ferroelectric orthorhombic hafnia, N-N pair (N_O–N_O), charge -1, spin 1/2, on the O site with 3 Hf at a mean 2.10 Å and the O site with 4 Hf at a mean 2.18 Å, about C1 symmetry, nucleus: Hf with 6 O at 2.02 to 2.24 Å and 1 N at 2.17 Å, 2.17 Å from the atom with the most spin | r²SCAN on HSE06 geometries (remark: this charge is never the stable one; the electron may be partly the host's own) | net spin on the atom (in its Voronoi cell) -0.004 electrons
hexagonal La2O3 (P-3m1), Zr on La's site next to a vacancy of O, charge +2, spin 1/2, on the O site with 4 La at a mean 2.39 Å, about C3v symmetry, nucleus: Zr with 6 O at 2.14 to 2.18 Å, part of the defect, 4.04 Å from the atom with the most spin | r²SCAN on HSE06 geometries | net spin on the atom (in its Voronoi cell) 0.056 electrons